Relaxed structures from a DFT study of the reaction H2(g) + C2H5* → H* + C2H6(g) (exchange with a surface group; the molecule's H atom bonds to the surface group's C atom, and the rest of the molecule stays on the surface) at a surface Ga atom on otherwise clean GaN(10-10)

They can include metastable forms and reference structures, such as a clean host or a free molecule. Learned potentials proposed many of the starting structures, and made any amorphous part.

A slab (C2Ga48H24N48), relaxed in r2SCAN+rVV10 with the first 48 atoms held:
122
Lattice="12.7076 0 0 0 10.3482 0 0 0 25" pbc="T T F"
H 0 4.658 6
H 3.177 4.658 6
H 6.354 4.658 6
H 9.531 4.658 6
H 0 9.832 6
H 3.177 9.832 6
H 6.354 9.832 6
H 9.531 9.832 6
H 0 2.281 6.529
H 3.177 2.281 6.529
H 6.354 2.281 6.529
H 9.531 2.281 6.529
H 0 7.455 6.529
H 3.177 7.455 6.529
H 6.354 7.455 6.529
H 9.531 7.455 6.529
Ga 0 0 7.483
Ga 3.177 0 7.483
Ga 6.354 0 7.483
Ga 9.531 0 7.483
N 0 1.949 7.483
N 3.177 1.949 7.483
N 6.354 1.949 7.483
N 9.531 1.949 7.483
Ga 0 5.174 7.483
Ga 3.177 5.174 7.483
Ga 6.354 5.174 7.483
Ga 9.531 5.174 7.483
N 0 7.123 7.483
N 3.177 7.123 7.483
N 6.354 7.123 7.483
N 9.531 7.123 7.483
Ga 1.589 2.587 8.4
Ga 4.765 2.587 8.4
Ga 7.942 2.587 8.4
Ga 11.119 2.587 8.4
N 1.589 4.536 8.4
N 4.765 4.536 8.4
N 7.942 4.536 8.4
N 11.119 4.536 8.4
Ga 1.589 7.761 8.4
Ga 4.765 7.761 8.4
Ga 7.942 7.761 8.4
Ga 11.119 7.761 8.4
N 1.589 9.71 8.4
N 4.765 9.71 8.4
N 7.942 9.71 8.4
N 11.119 9.71 8.4
N 1.595 1.932 10.222
N 4.766 1.923 10.212
N 7.934 1.932 10.225
N 11.121 1.926 10.223
Ga 1.586 5.127 10.243
Ga 4.766 5.138 10.233
Ga 7.944 5.127 10.244
Ga 11.119 5.129 10.249
N 1.588 7.093 10.22
N 4.766 7.1 10.22
N 7.942 7.093 10.22
N 11.119 7.096 10.221
Ga 1.587 10.318 10.242
Ga 4.766 10.312 10.243
Ga 7.943 10.318 10.243
Ga 11.119 10.31 10.245
Ga 0.006 2.583 11.116
Ga 3.199 2.57 11.14
Ga 6.329 2.569 11.144
Ga 9.528 2.584 11.112
Ga -0.001 7.76 11.106
Ga 3.173 7.769 11.096
Ga 6.357 7.77 11.098
Ga 9.531 7.76 11.106
N 0.002 4.522 11.169
N 3.189 4.517 11.157
N 6.341 4.516 11.16
N 9.528 4.522 11.17
N 0 9.696 11.162
N 3.174 9.698 11.155
N 6.356 9.7 11.16
N 9.531 9.696 11.163
N 0.003 1.91 13.004
N 3.198 1.929 12.984
N 6.33 1.928 13.002
N 9.534 1.909 13
Ga 3.138 5.122 13.019
Ga 6.389 5.123 13.023
N 0 7.077 12.997
N 3.175 7.069 12.989
N 6.355 7.07 12.992
N 9.529 7.078 12.999
Ga 9.535 5.128 13.097
Ga 12.706 5.126 13.096
Ga 0.002 10.311 13.082
Ga 3.172 10.335 13.07
Ga 6.357 10.333 13.081
Ga 9.529 10.311 13.082
Ga 1.611 2.707 13.645
Ga 7.928 2.712 13.626
Ga 1.59 7.903 13.625
Ga 4.764 7.914 13.592
Ga 7.941 7.906 13.629
Ga 11.119 7.901 13.633
Ga 11.122 2.717 13.666
N 1.596 4.512 13.898
N 4.764 4.498 13.858
N 7.935 4.51 13.898
N 11.12 4.517 13.91
N 1.592 9.691 13.886
N 4.762 9.691 13.861
N 7.94 9.694 13.891
N 11.119 9.693 13.897
Ga 4.76 2.517 14.04
H 4.762 4.82 14.827
H 11.12 1.228 15.558
H 2.655 1.036 15.806
H 11.125 1.916 15.875
C 4.599 2.023 15.939
H 5.14 1.089 16.104
H 2.556 2.778 16.174
C 3.134 1.859 16.349
H 5.082 2.792 16.552
H 3.021 1.631 17.414

A slab (C2Ga48H24N48), relaxed in r2SCAN+rVV10 with the first 48 atoms held:
122
Lattice="12.7076 0 0 0 10.3482 0 0 0 25" pbc="T T F"
H 0 4.658 6
H 3.177 4.658 6
H 6.354 4.658 6
H 9.531 4.658 6
H 0 9.832 6
H 3.177 9.832 6
H 6.354 9.832 6
H 9.531 9.832 6
H 0 2.281 6.529
H 3.177 2.281 6.529
H 6.354 2.281 6.529
H 9.531 2.281 6.529
H 0 7.455 6.529
H 3.177 7.455 6.529
H 6.354 7.455 6.529
H 9.531 7.455 6.529
Ga 0 0 7.483
Ga 3.177 0 7.483
Ga 6.354 0 7.483
Ga 9.531 0 7.483
N 0 1.949 7.483
N 3.177 1.949 7.483
N 6.354 1.949 7.483
N 9.531 1.949 7.483
Ga 0 5.174 7.483
Ga 3.177 5.174 7.483
Ga 6.354 5.174 7.483
Ga 9.531 5.174 7.483
N 0 7.123 7.483
N 3.177 7.123 7.483
N 6.354 7.123 7.483
N 9.531 7.123 7.483
Ga 1.589 2.587 8.4
Ga 4.765 2.587 8.4
Ga 7.942 2.587 8.4
Ga 11.119 2.587 8.4
N 1.589 4.536 8.4
N 4.765 4.536 8.4
N 7.942 4.536 8.4
N 11.119 4.536 8.4
Ga 1.589 7.761 8.4
Ga 4.765 7.761 8.4
Ga 7.942 7.761 8.4
Ga 11.119 7.761 8.4
N 1.589 9.71 8.4
N 4.765 9.71 8.4
N 7.942 9.71 8.4
N 11.119 9.71 8.4
N 1.6 1.932 10.226
N 4.764 1.923 10.215
N 7.933 1.932 10.223
N 11.121 1.927 10.223
Ga 1.587 5.126 10.243
Ga 4.764 5.137 10.233
Ga 7.943 5.127 10.244
Ga 11.119 5.13 10.25
N 1.588 7.093 10.219
N 4.764 7.1 10.22
N 7.943 7.093 10.22
N 11.119 7.096 10.221
Ga 1.587 10.319 10.242
Ga 4.766 10.313 10.243
Ga 7.944 10.317 10.243
Ga 11.119 10.31 10.246
Ga 0.009 2.585 11.112
Ga 6.328 2.569 11.145
Ga 9.526 2.584 11.108
Ga -0.001 7.76 11.105
Ga 3.172 7.771 11.096
Ga 6.357 7.77 11.096
Ga 9.531 7.761 11.106
Ga 3.202 2.569 11.156
N 0.003 4.523 11.169
N 3.188 4.517 11.157
N 6.342 4.517 11.156
N 9.527 4.522 11.169
N 0.001 9.695 11.161
N 3.172 9.701 11.156
N 6.357 9.7 11.157
N 9.53 9.697 11.162
N 0.005 1.91 12.995
N 3.205 1.931 13.013
N 6.332 1.927 12.998
N 9.531 1.908 13
Ga 3.133 5.124 13.019
Ga 6.387 5.124 13.019
N 0.001 7.079 12.998
N 3.17 7.073 12.986
N 6.357 7.07 12.988
N 9.529 7.077 12.998
Ga 0.006 5.128 13.098
Ga 9.529 5.129 13.096
Ga 3.173 10.337 13.071
Ga 6.361 10.334 13.077
Ga 9.531 10.31 13.088
Ga 12.705 10.313 13.08
Ga 7.925 2.712 13.631
Ga 11.122 2.726 13.63
Ga 1.589 7.911 13.625
Ga 4.764 7.911 13.586
Ga 7.941 7.906 13.625
Ga 11.119 7.902 13.63
Ga 1.606 2.703 13.666
N 4.76 4.508 13.845
N 4.763 9.688 13.847
N 1.597 4.512 13.907
N 7.932 4.512 13.899
N 11.119 4.516 13.899
N 1.591 9.699 13.895
N 7.94 9.693 13.89
N 11.121 9.692 13.892
Ga 4.776 2.522 14.063
H 4.761 4.828 14.814
H 1.499 1.207 15.537
H 1.455 1.892 15.857
C 4.92 2.269 16.016
H 6.608 0.881 16.112
H 5.05 0.116 16.291
H 5.473 3.158 16.348
C 5.611 1.014 16.545
H 3.921 2.369 16.454
H 5.735 1.057 17.631

A slab (Ga48H18N48), relaxed in r2SCAN+rVV10 with the first 48 atoms held:
114
Lattice="12.7076 0 0 0 10.3482 0 0 0 25" pbc="T T F"
H 0 4.658 6
H 3.177 4.658 6
H 6.354 4.658 6
H 9.531 4.658 6
H 0 9.832 6
H 3.177 9.832 6
H 6.354 9.832 6
H 9.531 9.832 6
H 0 2.281 6.529
H 3.177 2.281 6.529
H 6.354 2.281 6.529
H 9.531 2.281 6.529
H 0 7.455 6.529
H 3.177 7.455 6.529
H 6.354 7.455 6.529
H 9.531 7.455 6.529
Ga 0 0 7.483
Ga 3.177 0 7.483
Ga 6.354 0 7.483
Ga 9.531 0 7.483
N 0 1.949 7.483
N 3.177 1.949 7.483
N 6.354 1.949 7.483
N 9.531 1.949 7.483
Ga 0 5.174 7.483
Ga 3.177 5.174 7.483
Ga 6.354 5.174 7.483
Ga 9.531 5.174 7.483
N 0 7.123 7.483
N 3.177 7.123 7.483
N 6.354 7.123 7.483
N 9.531 7.123 7.483
Ga 1.589 2.587 8.4
Ga 4.765 2.587 8.4
Ga 7.942 2.587 8.4
Ga 11.119 2.587 8.4
N 1.589 4.536 8.4
N 4.765 4.536 8.4
N 7.942 4.536 8.4
N 11.119 4.536 8.4
Ga 1.589 7.761 8.4
Ga 4.765 7.761 8.4
Ga 7.942 7.761 8.4
Ga 11.119 7.761 8.4
N 1.589 9.71 8.4
N 4.765 9.71 8.4
N 7.942 9.71 8.4
N 11.119 9.71 8.4
N 1.584 1.921 10.214
N 4.756 1.931 10.223
N 7.947 1.926 10.221
N 11.132 1.93 10.225
Ga 1.579 5.128 10.244
Ga 4.759 5.14 10.231
Ga 7.95 5.133 10.242
N 1.59 7.094 10.221
N 4.767 7.1 10.22
N 7.94 7.096 10.224
N 11.117 7.094 10.218
Ga 1.58 10.309 10.247
Ga 4.758 10.315 10.242
Ga 7.951 10.308 10.242
Ga 11.127 10.315 10.248
Ga 11.126 5.126 10.25
Ga 3.141 2.571 11.136
Ga 6.353 2.576 11.085
Ga 9.547 2.584 11.108
Ga 3.173 7.77 11.1
Ga 6.354 7.771 11.097
Ga 9.537 7.761 11.107
Ga 12.705 7.762 11.111
Ga 0.026 2.579 11.166
N 0.002 4.519 11.162
N 3.193 4.514 11.156
N 6.339 4.518 11.17
N 9.525 4.522 11.17
N 3.177 9.7 11.159
N 6.355 9.703 11.156
N 9.532 9.697 11.162
N 12.706 9.695 11.166
N 0.028 1.921 13.014
N 3.139 1.925 12.992
N 6.37 1.915 12.992
N 9.533 1.905 12.999
Ga 3.078 5.121 13.016
Ga 6.41 5.154 13.025
N 3.192 7.064 12.988
N 6.347 7.085 13.003
N 9.529 7.077 12.998
N 12.698 7.058 12.986
Ga 0.021 5.1 13.097
Ga 9.547 5.132 13.095
Ga 0.006 10.334 13.105
Ga 3.151 10.329 13.084
Ga 6.364 10.303 13.071
Ga 9.541 10.307 13.087
Ga 4.741 2.604 13.589
Ga 7.964 2.732 13.631
Ga 11.147 2.708 13.638
Ga 1.58 7.868 13.625
Ga 4.752 7.933 13.61
Ga 7.951 7.905 13.634
Ga 11.131 7.897 13.634
N 1.593 4.515 13.901
N 4.766 4.48 13.871
N 7.935 4.524 13.908
N 11.119 4.503 13.894
N 1.588 9.65 13.864
N 4.763 9.718 13.876
N 7.943 9.695 13.888
N 11.121 9.685 13.892
Ga 1.571 2.64 14.089
H 4.743 4.728 14.86
H 1.628 1.998 15.5
